crystal; space group; system; method; result
wurtzite GaN; P63mc; Mn on Ga's site next to P on N's site, charge +1, spin 3/2, about Cs symmetry; DD-PBE0 on HSE06 geometries; "integrated spin density summed over all Ga sites 0.10 electrons; integrated spin density summed over all Mn sites 3.04 electrons; integrated spin density summed over all N sites 0.00 electrons; integrated spin density summed over all P sites -0.14 electrons"
Sn(NMe2)4 adsorbed on Si(111), with one Cl on each top Si atom; -; molecular adsorption, coverage 0.87 nm⁻²; r2SCAN+rVV10; "shortest adsorbate-surface N(ads)···Cl(surf) contact (non-bonded) 3.16 angstrom; largest change in Sn-N bond length on adsorption 0.019 angstrom; largest change in C-H bond length on adsorption 0.012 angstrom"